Calculated properties

Q: What does HSE06 on r2SCAN+rVV10 geometries give for Ruddlesden-Popper-type Ca2HfO4 (vanishing stress tensor) (remark: not checked against measurements)?
A: The energy relative to 1 perovskite CaHfO3 + 1 rock-salt CaO is 197.2 meV per formula unit.